Simulation summary

## MgO4Ti2 [Fd-3m, no. 227], +3% biaxial strain in the (110) plane, other dimensions held
r2SCAN results
frequency of the lowest Γ-point optical mode (negative values denote imaginary frequencies): 181.0 1/cm

## GeS3TeZr [P3m1, no. 156]
LDA results
volume per atom: 21.5 Å³/atom

## rhombohedral GeTe, +0.75% shear strain between [0001] and [1-100]
SCAN results
strain-induced change in total energy: 0.261 meV/atom
τ: 0.394 GPa

## Mo2N4TiZr [Pmmm, no. 47]
PBEsol results
density of states N(E) averaged over approximately EF ± 0.2 eV: 0.571 states/eV per atom